Calculated properties

a-Si3N4 with an areal density of 4.3 per nm² for NH2 and 4.3 per nm² for NH, reaction N-H* + Ti(NMe2)4 → N-Ti(NMe2)3* + HNMe2 (Ti(NMe2)4 = tetrakis(dimethylamido)titanium), lateral cell area: 1.16 nm² by rev-vdW-DF2//r2SCAN+rVV10 (remark: not checked against measurements; its edge-sharing tetrahedra may be unusually reactive; one patch of a glass that a learned potential made; the slab has a lower form) -> energy change of reaction from isolated reactants to adsorbed products -0.68 eV, reaction energy including product desorption, relative to the separated reactants -0.52 eV, ΔE_des (gaseous product) 0.15 eV
clean Si(001)-(2×1) with rebonded SB steps, reaction AsH3(g) → AsH2* + H* (dissociative adsorption) at two neighbouring rebonded atoms at a step's foot (bare Si and bare Si), 4.73 nm² slab cell by HSE06-D3(BJ)//r2SCAN+rVV10 (remark: not checked against measurements; a structure isn't fully relaxed; the steps were kept buckled, though a level form with spins is lower in some methods) -> energy change on going from the separated reactants to the product -2.74 eV
electron-impact ion-pair formation from gas-phase CrO2(OH) giving CrO(OH)⁺ and O⁻ by r2SCAN-D4//ωB97X-D3(BJ) (remark: not checked against measurements; the double hybrid and the other functionals disagree) -> thermochemical threshold at 0 K 12.50 eV
a-InGaZnO4 cooled at a rate of 270 × 10¹² K/s, O atom (neighbours Ga at 1.90 Å (which has 4 O), Ga at 1.95 Å (4 O), Zn at 2.09 Å (4 O), In at 2.27 Å (2 O); 2.98 Å from the defect) at an O vacancy holding one H (charge -1; as H on metal; the missing O was bonded to 2 In and 2 Zn; nearest metals Zn at 1.7 Å, Zn at 1.9 Å, In at 2.7 Å, In at 2.7 Å and Ga at 3.2 Å) by r²SCAN (remark: such values missed their lab check; a learned potential made the glass; metals trap two of the electrons, and in HSE06 such forms are almost never as stable as charge +1; includes a lasting rearrangement of the glass) -> C_Q (e²qQ/h) of ¹⁷O 2.79 MHz, asymmetry parameter of the nuclear quadrupole interaction 0.36
polar orthorhombic (Pca21) ZrO2 with Sn on 18.8% of the cation sites, stress-free, one quasi-random Zr26Sn6O64 cell, single domain, axis 1 the long one and 3 along the polarization as counted from fluorite by HSE (remark: not checked against measurements) -> piezoelectric stress coefficient e33 -2.52 C/m², piezoelectric stress coefficient e31 -4.31 C/m², piezoelectric stress coefficient e32 -2.42 C/m², piezoelectric stress coefficient e15 -0.70 C/m², piezoelectric stress coefficient e24 0.36 C/m²
4H-carborundum, pair made of an As atom occupying a Si lattice site and a N atom occupying a C lattice site, 4H polytype, charge 0, on the Si site with 4 C at 1.88 to 1.89 Å and the C site with 4 Si at 1.88 to 1.90 Å, atom: As with 3 C at 1.96 to 1.98 Å, part of the defect by r2SCAN ΔSCF (remark: such values missed their lab check) -> As 3d core-level shift with respect to As_Si in the +1 charge state -2.18 eV, As 3d initial-state CLS vs. As_Si (q = +1) -2.23 eV, core-hole screening contribution to the As 3d binding-energy shift with respect to substitutional As_Si with charge +1 0.05 eV
TaNI2* → TaI2* + N* on ε-TaN(10-11) (N-terminated) by r2SCAN+rVV10//rev-vdW-DF2 (remark: this method puts whole depositions too far uphill) -> energy change of the surface reaction, each species adsorbed on its own 1.15 eV
bare C54-TiSi2(001), C atom (bonded to 3 H and Si; one of 3 alike) of intact adsorbed SiHMe3, coverage 0.64 per nm² by r2SCAN+rVV10 (remark: the thin slab distorts; the surface is metastable, as it has a lower form; at best metastable, as a reacted form is lower) -> bond length d(C-H) 1.09 Å, bond length d(C-Si) 1.86 Å, height above the topmost non-hydrogen atom of the adsorbate-free surface 3.7 Å
CuAu-ordered Ga0.5Al0.5As [P-4m2, tetragonal], W atom occupying a Ga lattice site, ordered phase of the alloy by HSE (remark: a charge may not be stable) -> lowest stable defect charge state -1 e
CNH* → CN* + H* on the Sc/Si-terminated ScSi(010) surface (lattice constants c < a < b) by harmonic transition-state theory on r2SCAN+rVV10//rev-vdW-DF2 (remark: the same calculation in rev-vdW-DF2 missed its lab check on barriers) -> log10(k_f/s⁻¹) at 200 °C 2.4, log10(k_f/s⁻¹) at 300 °C 4.5, log10(k_f/s⁻¹) at 400 °C 5.9
filled beta-Mn-type Mo3Pd2N, cell and coordinates from the r²SCAN meta-GGA by GGA-PBEsol -> Sharvin conductance per unit area through the (001) plane 0.154 ×10¹⁵ S/m², Sharvin conductance per unit area through the (110) plane 0.142 ×10¹⁵ S/m², Sharvin conductance per unit area through the (111) plane 0.147 ×10¹⁵ S/m²
hydrolytic scission by liquid water of the silicon–nitrogen bond in SiH(NH2)2-NHSiH3 (a cluster representing hydrogen-rich nitride or polysilazane), associative reaction in pure water with 3 more waters included explicitly by ωB97M-V/SMD//B3LYP-D4 (remark: this method missed its lab check; ωB97M-V's Si-N barriers are far below those from measured etch rates) -> overall free-energy barrier ΔG‡ (25 °C, largest climb from the reactants or any earlier minimum) 74.8 kJ/mol, log10 of the pseudo-first-order Eyring rate constant per bond in s⁻¹ at 25 °C in pure water -0.3
amorphous 10:1:1 indium-gallium-zinc oxide, In atom (neighbours O at 2.07, 2.09, 2.12, 2.18 and 2.22 Å; nearest metal Zn at 3.30 Å; 2.28 Å from the defect) at an O vacancy (charge +2; the missing O was bonded to 3 In and 1 Zn; nearest metals Zn at 2.1 Å, In at 2.2 Å, In at 2.3 Å, In at 2.3 Å and Ga at 3.4 Å) by LAK on r2SCAN geometries (remark: such values missed their lab check, which had only other elements; a learned potential made the glass) -> C_Q (e²qQ/h) of ¹¹⁵In 251 MHz, asymmetry parameter of the nuclear quadrupole interaction 0.50
clean p(2×2)-reconstructed Ge(100) surface with asymmetric (buckled) dimers after uptake of 6.3 HCl/nm², lateral cell area of 1.28 nm² by HSE06//r2SCAN+rVV10 (remark: a rebuilt layer, which a real surface needn't reach; r2SCAN+rVV10 missed its lab check on level shifts) -> E_vac(modified) − E_vac(unmodified), each relative to the potential deep in the slab 1.10 eV
Y,Ti-codoped polar orthorhombic (Pca2_1) ZrO2 with Y on 6.25% and Ti on 3.12% of the cation sites and compensating vacancies on 1.56% of the O sites, cell and ions relaxed to zero stress, single Zr29Y2TiO63 SQS cell by r2SCAN+rVV10 (remark: not checked against measurements) -> lattice parameter a 5.265 Å, unit-cell parameter b 5.081 Å, lattice constant c 5.106 Å
GaAs [F-43m], Cu on Ga's site at the As core of the 30° Shockley partial, Burgers vector 1/6⟨112⟩, line along ⟨110⟩, glide plane (111), core structure: glide set, with its core atoms paired along the line, one defect per 16.0 Å of line by HSE06 on r2SCAN geometries (remark: not checked against measurements; includes the potential of a charged line, which depends on the cell) -> (0/-1) transition level above the bulk valence band maximum for the defect at the dislocation core 0.19 eV, (-1/-2) transition level above the bulk valence band maximum for the defect at the dislocation core 0.68 eV